Computed values

* hexagonal Al2CO in P-6m2, (11-20) slab, t_film = 5.2 Å: HSEsol calculated energy gap 2.67 eV